## GaSr$_4$Zn$_3$ (Pmm2), neutral Zn vacancy (site 3 of 3), 32-atom cell, from the pure elements
rev-vdW-DF2 results
remark: doubtful: it includes the strain energy of another functional's geometry
formation energy: 0.80 eV

## SnGe2Te3 (Cm), neutral Te vacancy (site 1 of 6), 36-atom cell, from the pure elements
MACE-MPA-0 (machine-learned potential) results
formation energy: 1.46 eV

## Si$_3$Sn (Pm), neutral Sn vacancy (site 1 of 3), 24-atom cell, Si-rich
SevenNet-l3i5 (machine-learned potential) results
formation energy: 0.77 eV

## Ti3MnRh2 (P4/mmm), neutral Ti-on-Mn antisite, 24-atom cell, from the pure elements
r²SCAN+rVV10 results
formation energy: 1.10 eV

## Al$_2$C$_4$Ta$_3$Zr$_3$ (P3m1), neutral Zr vacancy (site 3 of 3), 36-atom cell, from the pure elements
r2SCAN meta-GGA results
formation energy: 5.84 eV

## CoMg$_{13}$ (C2/m), neutral Mg vacancy (site 1 of 5), 28-atom cell, Mg-rich
r²SCAN+rVV10 results
formation energy: 0.90 eV

## Cd$_3$Pb$_3$S$_5$Se (P1), neutral Cd-on-Pb antisite defect (site 2 of 3), 24-atom cell, from the pure elements
r²SCAN+SOC results
remark: doubtful: it includes the strain energy of another functional's geometry
formation energy: -0.20 eV

## AsCoPd$_5$ (P4/mmm), neutral interstitial As, 28-atom cell, from the pure elements
SevenNet-0 (machine-learned potential) results
formation energy: -0.25 eV